Computed values

At the r2SCAN level, a La-on-Nb substitution (LaNb) in monoclinic YNbO4 (1 in 4) shows a net spin moment of the cell of 2 μB and a largest spin moment on one atom of 0.470 μB.

At the PBEsol level, a Cr-on-vanadium substitution (Cr_V) in tetragonal scheelite BiVO4 (1 in 4) (remark: doubtful: the cell isn't fully relaxed) shows a net spin moment of the cell of 1 μB and a largest spin moment on one atom of 0.720 μB.